Computed values

V3C [Pnma] by DFT (r2SCAN) → lattice constant a 5.466 Å, lattice parameter b 6.581 Å, cell parameter along the c axis 4.842 Å, volumetric mass density 6.286 g/cm^3, avg. NN distance r_NN 2.127 Å, shortest interatomic distance 2.090 Å
In5GaPSb5 [Cm] by DFT (r2SCAN) → lattice constant a 14.93 Å, lattice parameter b 4.508 Å, cell parameter along the c axis 12.79 Å
TaW2Mo4 [I4mm] by EAM (force field) (remark: without LO-TO splitting) → highest optical phonon frequency at Γ 235 1/cm
CdHg3Zn6S10 [Pm] by DFT (LDA) → m_h* (harmonic average over directions) 0.319 mₑ
TaV2MoO6 [P1] by DFT (r2SCAN) (remark: doubtful) → lattice constant a 5.097 Å, lattice parameter b 5.100 Å, cell parameter along the c axis 5.704 Å
Hf2TaSe6, 2D sheet by hybrid DFT (HSE06) → workfunction 4.98 eV
AgCuHgSnTe4 [I-4], neutral Hg-on-Cu antisite defect, 32-atom cell by r2SCAN+rVV10 → calculated ε(lowest unoccupied) − ε(highest occupied) 0.000 eV
Bi2O2Se [C2/c], (100) surface, 12.4 Å film by r2SCAN+D4 → VBM depth below vacuum 4.58 eV [measured: Bi2O2Se (I4/mmm): ionisation energy = 5.1 eV (n-type, valence band level)]
K2Li2PbO4 [C2/m] by hybrid DFT (HSE06) → calculated E_g 3.10 eV
Ca4Au3Sb [I4/mmm], Ag substituting for Au (14-fold site), 1 in 12 by DFT (PBEsol) → substitution energy 0.77 eV
In3Te4 [R-3m], substitutional Sc on the In site (site 1 of 2), 16.7% Sc by r2SCAN+rVV10 → lattice constant a 4.243 Å, cell parameter along the c axis 41.66 Å, mean dopant–neighbour distance over the 6 closest atoms 2.962 Å, relative variation of the volume per atom -0.253 %
CdSe [R3m], neutral vacancy on the Se sublattice (site 3 of 3), 42-atom cell, Cd-rich by hybrid DFT (HSE06) (remark: doubtful: it includes the strain energy of another functional's geometry) → energy of formation 1.73 eV
ordered Mg0.4Cd0.2Zn0.4Se(11-20) slab [R3m], 4.1 Å film by DFT (r2SCAN) → surface formation energy 0.36 J/m^2
Nb6Mo5Ge(0 0 1) slab [Immm], 20.3 Å film by hybrid DFT (HSE06) → workfunction 4.82 eV
Ca2O2Cl3 [C2/m], (010) surface, 10.0 Å film by hybrid DFT (HSE06) → density of states N(E) averaged over approximately E_F ± 0.2 eV 0.402 states/eV per atom
ScZr4TiSi4 [P4/m] by DFT (r2SCAN) → lattice constant a 6.975 Å, cell parameter along the c axis 3.751 Å